{"formula": "gaseous Ru(acac)(CO)", "case": "name: (acetylacetonato)(carbonyl)ruthenium", "xc": "r2SCAN-D4//ωB97X-D3(BJ)", "remark": "not checked against measurements; a ground state's spin is unsure; not a one-electron transition, so may not be a spectrum's first strong band", "anion vertical electron detachment energy (VEDE) [eV]": 1.85}
{"formula": "gaseous WOS", "case": "name: oxosulfidotungsten", "xc": "B2GP-PLYP-D3(BJ)//ωB97X-D3(BJ)", "remark": "not checked against measurements; spin-contaminated", "anion vertical electron detachment energy (VEDE) [eV]": 2.57}
{"formula": "gaseous SnOCl2", "case": "name: dichlorooxotin", "xc": "ωB97M-V//ωB97X-D3(BJ)", "remark": "not checked against measurements; spin-contaminated", "anion vertical electron detachment energy (VEDE) [eV]": 4.11}
{"formula": "gaseous Al2Cl6", "case": "name: aluminium trichloride dimer", "xc": "ωB97M-V//ωB97X-D3(BJ)", "remark": "not checked against measurements; unsure, as CCSD(T) disagrees", "vertical electron detachment energy of the rearranged anion [eV]": 4.62}
{"formula": "gaseous Al(OH2)", "case": "name: aquaaluminium", "xc": "PBE0-D3(BJ)//ωB97X-D3(BJ)", "remark": "not checked against measurements", "vertical electron detachment energy of the rearranged anion [eV]": 1.23}
{"formula": "gaseous RuF3(NH2)", "case": "name: amidotrifluororuthenium", "xc": "ωB97M-V//ωB97X-D3(BJ)", "remark": "not checked against measurements", "anion vertical electron detachment energy (VEDE) [eV]": 3.75}
{"formula": "gaseous Y(EtCp)", "case": "name: (ethylcyclopentadienyl)yttrium", "xc": "B2GP-PLYP-D3(BJ)//ωB97X-D3(BJ)", "remark": "not checked against measurements; spin-contaminated", "anion vertical electron detachment energy (VEDE) [eV]": 0.26}
{"formula": "gaseous OsCl4", "case": "name: osmium tetrachloride", "xc": "ωB97M-V//ωB97X-D3(BJ)", "remark": "not checked against measurements", "anion vertical electron detachment energy (VEDE) [eV]": 4.51}
{"formula": "gaseous IrCl2(OH)", "case": "name: dichloro(hydroxo)iridium", "xc": "ωB97M-V//ωB97X-D3(BJ)", "remark": "not checked against measurements", "anion vertical electron detachment energy (VEDE) [eV]": 3.30}
{"formula": "gaseous HfMeCl", "case": "name: chloro(methyl)hafnium", "xc": "CCSD(T)//ωB97X-D3(BJ)", "remark": "not checked against measurements", "anion vertical electron detachment energy (VEDE) [eV]": 1.05}
{"formula": "gaseous HfF4(PMe3)", "case": "name: tetrafluoro(trimethylphosphine)hafnium", "xc": "ωB97M-V//ωB97X-D3(BJ)", "remark": "not checked against measurements; the ion is at best metastable", "anion vertical electron detachment energy (VEDE) [eV]": 0.70}
{"formula": "gaseous WOBr2", "case": "name: dibromooxotungsten", "xc": "PBE0-D3(BJ)//ωB97X-D3(BJ)", "remark": "not checked against measurements", "anion vertical electron detachment energy (VEDE) [eV]": 1.96}
{"formula": "gaseous Ni(CO)3(SMe2)", "case": "name: tricarbonyl(dimethyl sulfide)nickel", "xc": "B2GP-PLYP-D3(BJ)//ωB97X-D3(BJ)", "remark": "not checked against measurements; spin-contaminated", "anion VDE (anion is a weakly bound complex of fragments) [eV]": 1.14}
{"formula": "gaseous CH2NH2", "case": "name: aminomethyl radical", "xc": "r2SCAN-D4//ωB97X-D3(BJ)", "remark": "not checked against measurements; the ion is at best metastable", "anion vertical electron detachment energy (VEDE) [eV]": 0.14}
{"formula": "gaseous HfCl(NMe2)3", "case": "name: chlorotris(dimethylamido)hafnium", "xc": "PBE0-D3(BJ)//ωB97X-D3(BJ)", "remark": "not checked against measurements; the ion is at best metastable", "anion vertical electron detachment energy (VEDE) [eV]": 0.96}
{"formula": "gaseous RhCp(NMe3)", "case": "name: (cyclopentadienyl)(trimethylamine)rhodium", "xc": "PBE0-D3(BJ)//ωB97X-D3(BJ)", "remark": "not checked against measurements; a ground state's spin is unsure; the ion is at best metastable", "anion vertical electron detachment energy (VEDE) [eV]": 0.44}
{"formula": "gaseous Zr(OMe)3(SMe)", "case": "name: (methanethiolato)trimethoxozirconium", "xc": "PBE0-D3(BJ)//ωB97X-D3(BJ)", "remark": "not checked against measurements; the ion is at best metastable", "anion vertical electron detachment energy (VEDE) [eV]": 1.15}
{"formula": "gaseous CoF", "case": "name: cobalt monofluoride", "xc": "B2GP-PLYP-D3(BJ)//ωB97X-D3(BJ)", "remark": "not checked against measurements", "anion vertical electron detachment energy (VEDE) [eV]": 1.68}
{"formula": "gaseous PGMEA", "case": "name: 1-methoxy-2-propyl acetate", "xc": "B2GP-PLYP-D3(BJ)//ωB97X-D3(BJ)", "remark": "not checked against measurements; not a one-electron transition, so may not be a spectrum's first strong band; the ion is at best metastable", "anion VDE (anion is a weakly bound complex of fragments) [eV]": 4.13}
{"formula": "gaseous Ir(OMe)2", "case": "name: dimethoxoiridium", "xc": "PBE0-D3(BJ)//ωB97X-D3(BJ)", "remark": "not checked against measurements", "anion vertical electron detachment energy (VEDE) [eV]": 1.97}
{"formula": "gaseous Sc(OMe)", "case": "name: methoxoscandium", "xc": "CCSD(T)//ωB97X-D3(BJ)", "remark": "not checked against measurements", "anion vertical electron detachment energy (VEDE) [eV]": 0.53}
{"formula": "gaseous MoOCl(NH2)", "case": "name: amidochlorooxomolybdenum", "xc": "r2SCAN-D4//ωB97X-D3(BJ)", "remark": "not checked against measurements", "anion vertical electron detachment energy (VEDE) [eV]": 1.41}
{"formula": "gaseous Pt(OH)2", "case": "name: dihydroxoplatinum", "xc": "B2GP-PLYP-D3(BJ)//ωB97X-D3(BJ)", "remark": "not checked against measurements", "anion vertical electron detachment energy (VEDE) [eV]": 2.84}
{"formula": "gaseous Bi(NH2)3", "case": "name: triamidobismuth", "xc": "PBE0-D3(BJ)//ωB97X-D3(BJ)", "remark": "not checked against measurements; the ion is at best metastable", "anion vertical electron detachment energy (VEDE) [eV]": 0.96}
{"formula": "gaseous Fe(CO)3(SMe2)", "case": "name: tricarbonyl(dimethyl sulfide)iron", "xc": "B2GP-PLYP-D3(BJ)//ωB97X-D3(BJ)", "remark": "not checked against measurements; spin-contaminated", "anion vertical electron detachment energy (VEDE) [eV]": 1.32}
{"formula": "gaseous MoO(OH)2", "case": "name: dihydroxooxomolybdenum", "xc": "PBE0-D3(BJ)//ωB97X-D3(BJ)", "remark": "not checked against measurements", "anion vertical electron detachment energy (VEDE) [eV]": 1.35}
{"formula": "gaseous SiBr(NMe2)3", "case": "name: bromotris(dimethylamino)silane", "xc": "PBE0-D3(BJ)//ωB97X-D3(BJ)", "remark": "not checked against measurements; the ion is at best metastable", "anion vertical electron detachment energy (VEDE) [eV]": 1.78}
{"formula": "gaseous Ti(OMe)", "case": "name: methoxotitanium", "xc": "r2SCAN-D4//ωB97X-D3(BJ)", "remark": "not checked against measurements", "anion vertical electron detachment energy (VEDE) [eV]": 0.60}
{"formula": "gaseous W(OMe)2", "case": "name: dimethoxotungsten", "xc": "B2GP-PLYP-D3(BJ)//ωB97X-D3(BJ)", "remark": "not checked against measurements; the ion is at best metastable", "anion vertical electron detachment energy (VEDE) [eV]": 0.81}
{"formula": "gaseous CF2=C=CF2", "case": "name: tetrafluoroallene", "xc": "ωB97M-V//ωB97X-D3(BJ)", "remark": "not checked against measurements", "anion vertical electron detachment energy (VEDE) [eV]": 1.88}
{"formula": "gaseous NF2Cl", "case": "name: chlorodifluoroamine", "xc": "ωB97M-V//ωB97X-D3(BJ)", "remark": "not checked against measurements; spin-contaminated", "anion VDE (anion is a weakly bound complex of fragments) [eV]": 3.68}
{"formula": "gaseous ZrH", "case": "name: zirconium monohydride", "xc": "r2SCAN-D4//ωB97X-D3(BJ)", "remark": "not checked against measurements", "anion vertical electron detachment energy (VEDE) [eV]": 0.63}